{"formula": "zinc-blende SiC (3C, F-43m) containing 4.5×10²⁰ P atoms/cm³ in place of 0.926% of the C atoms", "case": "periodic charge-neutral doping, pristine r2SCAN lattice constants, SOC not included", "xc": "TASK on r2SCAN geometries", "remark": "not checked against measurements", "EV(doped) − EV(undoped) with the host cores aligned [eV]": -0.006, "unfolded weight at the valence band edge Ev [%]": 99, "fraction of the valence band edge state on phosphorus [%]": 1.1, "conduction-band shift ΔEc relative to the undoped crystal, aligned at the host cores [eV]": -0.052, "unfolded weight at the conduction band edge Ec [%]": 99, "P character at the bottom of the conduction band [%]": 1.2}
{"formula": "ZrO2, orthorhombic Pbca, antipolar, V_O site fraction 1.56%, uncompensated", "case": "unstrained Zr32O63 supercell", "xc": "DFT-r2SCAN", "remark": "not checked against measurements", "energy relative to the polar o-phase (Pca2_1) [meV per formula unit]": -11.4}
{"formula": "silicon (100)-(2×1) with a single iodine on each dimer atom", "case": "etch step (*Si)2(*SiI)SiI + I2(g) → (*Si)2SiI2 + *SiI2 (I2 breaking the Si-Si dimer bond), 1.18 nm² slab cell", "xc": "RPBE//r2SCAN+rVV10", "remark": "r2SCAN+rVV10 missed its lab check on barriers; a ligand bridges two atoms, which the equation doesn't show; a lower path may exist; includes the strain of a crowded layer; other bonds change too", "reverse reaction barrier [eV]": 0.61}
{"formula": "amorphous In-Ga oxide (In:Ga = 1:1)", "case": "O atom (bonded to 2 In and 1 Ga; 3.55 Å from the defect) at an O vacancy (charge +2; the missing O was bonded to 1 In and 2 Ga; nearest metals Ga at 1.9 Å, In at 2.5 Å, Ga at 2.7 Å, In at 3.4 Å and Ga at 3.5 Å)", "xc": "DFT-r2SCAN", "remark": "not checked against measurements; a learned potential made the glass; includes a lasting rearrangement of the glass; without the cell's charged background, about 0.2 eV higher per unit of positive charge; with the core hole its sign may differ", "initial-state contribution to the O 1s binding energy shift from the average over O atoms in the defect-free film [eV]": -0.02, "initial-state O 1s core-level binding energy shift relative to the same atom in the defect-free structure [eV]": -0.06}
{"formula": "an isolated pair of neutral H and Lu atoms", "case": "lowest electronic state found, classical scattering by the repulsive part of the potential, by centre-of-mass energy", "xc": "scalar-relativistic ωB97M-V", "remark": "not checked against measurements", "diffusion cross-section Q⁽¹⁾ at E = 100 eV [Å²]": 1.16, "diffusion cross-section Q⁽¹⁾ at E = 300 eV [Å²]": 0.564, "diffusion cross-section Q⁽¹⁾ at E = 1000 eV [Å²]": 0.220, "diffusion cross-section Q⁽¹⁾ at E = 3000 eV [Å²]": 0.0815}
{"formula": "substrate-free ZrO2 film with a thickness of 8 cation layers, cut parallel to the (101) plane of the polar Pca21 crystal", "case": "polar axis [001], adsorbed species: OH⁻ (positive face) and H⁺ (negative face), 1 each per 37 Å²", "xc": "PBEsol on r2SCAN+rVV10 geometries", "remark": "not checked against measurements", "surface formation energy (mean of both faces, relative to the crystal and free H2O at 0 K) [J/m²]": 1.14, "E_form from bulk monoclinic P21/c and free molecular H2O at 0 K [meV per cation]": 383.1, "polymorph energy of the bulk from which the slab was cut, measured from the monoclinic (P21/c) bulk [meV per cation]": 52.3, "ΔE_rxn per pair of charges added to the faces (clean-slab reference, H2O consumed, exothermic if negative) [eV]": -2.963}
{"formula": "amorphous SiO2 with an OH coverage of 4.1 nm⁻²", "case": "etch step (*O)SiF3 + HF(g) → *OH + SiF4(g) (HF breaking the last Si-O back bond; once the site has reacted with 2 HF), initial Si site coordination: 3 F at 1.57/1.57/1.57 Å + 1 O at 1.59 Å, A_cell = 1.45 nm²", "xc": "rev-vdW-DF2//r2SCAN+rVV10", "remark": "not checked against measurements; one patch of a glass that a learned potential made; one site of one small amorphous model; the surface is metastable, as it has a lower form", "adsorption energy of the unreacted molecule (negative = exothermic) [eV]": -0.74, "reaction energy from the separated reactants to the separated products [eV]": 0.02, "lowest reaction energy found among the sites, separated reactants to separated products [eV]": -0.11, "energy of the adsorbed products relative to the separated reactants, before desorption [eV]": -0.24}
{"formula": "CH3CHCH2 adsorbed on Si-terminated tetragonal WSi2(112)", "xc": "optB88-vdW//rev-vdW-DF2", "remark": "the same calculation in rev-vdW-DF2 missed its lab check", "energy of adsorption (negative = exothermic) [eV]": -1.33, "formation energy ΔEf with respect to gaseous CH4 and H2 [eV]": 1.47}